DFT results

Fr<sub>3</sub>O<sub>4</sub>Pt (#139) was studied in DFT-r2SCAN, where its m<sub>e</sub>* equals 4.30 m₀.
Br<sub>4</sub>CdKRb (#11) was studied in r2SCAN+rVV10, where its m<sub>e</sub>* equals 0.44 m₀.
Cs2Sn(IO3)6 (R-3) was studied in DFT-r2SCAN, where its m<sub>e</sub>* equals 1.40 m₀.
NaLiPbBr4 (Imma) was studied in r2SCAN+rVV10, where its m<sub>e</sub>* equals 0.62 m₀.
Within r2SCAN+rVV10, K2Mg2SbP (P4mm) is found to have a m<sub>e</sub>* of 0.28 m₀.
Ba<sub>4</sub>Cu<sub>2</sub>O<sub>9</sub>Sm<sub>2</sub> (#118) was studied in DFT-r2SCAN, where its m<sub>e</sub>* equals 3.30 m₀.
Within r2SCAN+rVV10, Na3HoEr2Te6 (C2/m) is found to have a m<sub>e</sub>* of 0.45 m₀.
Within r2SCAN+rVV10, CuO<sub>4</sub>P (#9) is found to have a m<sub>e</sub>* of 2.50 m₀.